Calculated properties

At the HSE level, rubidium arsenide (Rb2As3) in No. 69 shows a calculated bandgap energy of 0.96 eV.